DFT results

gold dialuminide (space group Fm-3m, No. 225) by RPBE + defect scattering theory (remark: not checked against measurements; spin-orbit coupling would change it) → ρ0 per at.% excess Au (dilute limit, Au_Al antisites) 4.50 μΩ cm, ρ0 per at.% excess Al (dilute limit, Al_Au antisites) 2.26 μΩ cm